Simulation summary

Crystal  Case  Theory  Remark  Result
near-interface Al_In in an a-Al₂O₃/a-In₃GaZn₂O₈ stack  a-Al₂O₃ side, 0.1 Å from interface 1, site with 5 O nearest neighbors  HISS  one site in one model; a metastable level in HSE06; involves a charge at which the stack's own anions bond to each other; the same calculation in HSE06 missed its lab check  transition level above valence band of amorphous In3GaZn2O8 (+2/+1) 1.81 eV
V_O–N complex near the a-HfO₂/a-In₃GaZn₂O₈ interface  d_int = 2.9 Å (in a-In₃GaZn₂O₈, from interface #1)  HISS  one site in one model; the passivant doesn't stay bonded at the defect; includes a wider rearrangement of the stack; its depth differs with its charge; the same calculation in HSE06 missed its lab check  transition level above valence band of amorphous In3GaZn2O8 (+5/+4) 1.43 eV